DFT results

HSE06+BSE predicts that helium (He) in Fm-3m has a ground-state direct-exciton binding energy of 5.628 eV, a lowest optically allowed excitonic transition energy of 15.33 eV and an index of refraction n at a wavelength of 589 nm accounting for electron-hole attraction of 1.145.
LDA gives PbSe in I4/mmm a GH of 34.51 GPa, a Young's modulus E in the Hill approximation of 86.66 GPa and a Poisson's ratio νH in the Hill approximation of 0.255. Experimentally, PbSe (Fm-3m) has a shear modulus of 25.3 GPa (300 K, ultrasonic pulse-echo) and a Young's modulus of 64.8 GPa. Experimentally, PbSe (rock salt, Fm-3m) has a Poisson's ratio of 0.29 (ultrasonic sound velocity).
HSE06 gives RhAuO2 in R-3m (+5.4% [1-100]/[0001] shear strain) (remark: doubtful: two programs disagree under PBEsol) a computed smallest direct gap of 2.987 eV and a median energy of optical excitations of 5.437 eV.
PBEsol gives Al2CoIr2MoTi2 in P-4m2 (remark: without LO-TO splitting) a highest phonon wavenumber at q = 0 (without LO–TO splitting) of 360 cm^-1.
optB88-vdW predicts that Sc2S2Se in R-3m (remark: doubtful: it includes the strain energy of another functional's geometry) has a heat of formation of -1.99 eV per atom.
BEEF-vdW predicts that Ga4Co6MoMn in I4/mmm has a total magnetic moment per atom of 0.65 Bohr magnetons per atom.
Stillinger-Weber (force field) predicts that Zn3Se2Te in I-4m2 (+2% strain applied along the [100] axis) has an energy difference ΔE with respect to the unstrained lattice of 2.921 meV/atom and a stress along the uniaxial loading direction (positive for tension) of 1.842 GPa.
PET-OMat-S (machine-learned potential) predicts that Cd5SnS3TeSe2 in Cm (remark: without LO-TO splitting) has a highest phonon wavenumber at q = 0 (without LO–TO splitting) of 225 cm^-1.
r2SCAN+D3(BJ) gives C2H6S6 in P2_1/c a computed smallest direct gap of 0.940 eV.
TASK gives Al3GaP3Sb in R3m an average electron effective mass of 0.26 m_0.
SevenNet-l3i5 (machine-learned potential) gives cubic PSN in Fm-3m a heat of formation of -2.23 eV per atom.
r2SCAN+D3(BJ)+SOC gives C12H4F4Cl2Se2 in P-1 (-1.5% strain applied along the [010] axis) (remark: doubtful) an average electron effective mass of 2.84 m_0.